Q: What does DFT-PBEsol give for tetragonal Fe6MnPt (space group P4/mmm)?
A: The crystallographic density Dx is 10.44 g/cc, the nearest-neighbor distance averaged over all atoms is 2.449 Å, the a is 4.032 Å, the unit cell dimension c is 5.727 Å and the average nearest-neighbor distance at the 8-coordinate Mn site is 2.424 Å.

Task: estimate the DFT-PBEsol result for trigonal ScCu2AlO4 (space group P-3m1).
Answer: crystallographic density Dx 4.841 g/cc, nearest-neighbor distance averaged over all atoms 1.878 Å, a 3.028 Å, unit cell dimension c 11.36 Å and average nearest-neighbor distance at the 6-coordinate Al site 1.973 Å